Simulation summary

| compound | space group | system | functional | remark | result |
|---|---|---|---|---|---|
| organosilicate glass (SiCOH) with one methyl group to each Si (modelled as Si22C22O33H66) | - | one H2O molecule, at one cell's bottleneck, centred 1.41 Å from the nearest atom of the undisturbed glass, closest contact H to O 2.10 Å | transition-state theory on r2SCAN+rVV10 | not checked against measurements; the glass is a bond-switching model; may hold only below about 10^4 Pa; uncertain by an order of magnitude or more; a real film may be far more permeable | log₁₀[P/(mol m⁻¹ s⁻¹ Pa⁻¹)] (that cell, dilute gas, 25 °C) -16.6 |
| wurtzite ZnO | P63mc | vacancy of O next to a vacancy of O, net spin 1 μB at charge +1 and 0 μB at charge 0 | HISS | one charge is never the lowest (negative U); the pair isn't bound at some charges; such values missed their lab check | relaxation energy in charge state +1, from the equilibrium geometry of charge state 0 1.05 eV; HR factor, q = +1, starting at the q = 0 geometry 57; 1D effective phonon energy ħΩ, charge +1, +1/0 CCD 15 meV; relaxation energy in charge state 0, from the equilibrium geometry of charge state +1 1.13 eV; HR factor, q = 0, starting at the q = +1 geometry 51; 1D effective phonon energy ħΩ, charge 0, +1/0 CCD 19 meV |
| bare W(110) surface | - | reaction HfCl4 → HfCl3* + Cl* at a full inhibitor layer of trimethylamine (bound by NMe3 → C3H8N* + ½ H2; 3.4 per nm²), 1.48 nm² cell | rev-vdW-DF2//r2SCAN+rVV10 | not checked against measurements; the inhibitors move aside, over an unknown barrier; the top may be a constrained point on the way into the layer | transition-state energy relative to the separated reactants -0.09 eV; E_TS(inhibited) − E_TS(uninhibited), each at its best site 2.53 eV |
| reaction Ni(Me-amd)2* + H* → Ni(Me-amd)* + HMe-amd* on Ni-terminated δ-Ni2Si(100) (axes b < a < c) | - | HMe-amd: N,N'-dimethylacetamidine, Me-amd: N,N'-dimethylacetamidinate | r2SCAN+rVV10//rev-vdW-DF2 | the same calculation in rev-vdW-DF2 missed its lab check; the saddle is only one stage's, and another may be higher; the barrier may be far too high, as the path may not begin at the reactant's lowest pose; DFT didn't follow the whole path | E_a relative to separately adsorbed reactants 0.89 eV |
| N adatom overlayer on Ir(111) | - | 1.03 nm² cell | r2SCAN+rVV10//rev-vdW-DF2 | - | adsorbate formation energy averaged over the layer, 13.6 nm⁻², with the chemical potential set by N2(g) 0.65 eV; adsorbate formation energy averaged over the layer, 15.5 nm⁻², with the chemical potential set by N2(g) 0.79 eV |
| isolated system of one neutral boron atom and one neutral nitrogen atom | - | lowest electronic state found, relative to the separate atoms | scalar-relativistic CCSD(T) | not checked against measurements | two-body interaction energy at 0.3 Å separation 377.6 eV; two-body interaction energy at 0.35 Å separation 263.6 eV; two-body interaction energy at 0.4 Å separation 191.8 eV; two-body interaction energy at 0.45 Å separation 144.5 eV; two-body interaction energy at 0.5 Å separation 111.6 eV; two-body interaction energy at 0.6 Å separation 67.26 eV |
| CCHCHCHC on the (0001) surface of ruthenium precovered with 3.9 nitrogen atoms per nm² | - | 1.02 nm² cell | rev-vdW-DF2 | the layer rearranges into a higher form than its reference, and a lower one may exist; the search may have missed a lower arrangement of the layer | nearest-neighbour C_ads–Ru_surf distance 1.97 Å; intra-adsorbate C–C bond length 1.42 Å; C-H bond length of the adsorbed species 1.09 Å |
| clean Si(001)-(2×1) surface | - | reaction H2O(g) → OH* + H* (dissociative adsorption) at the two atoms of one dimer (bare Ge and bare Ge), 2.36 nm² cell | r2SCAN+rVV10 | - | zero-point energy correction to the transition-state energy relative to the separated reactants -0.06 eV; ΔZPE of reaction (separated reactants → product) 0.00 eV |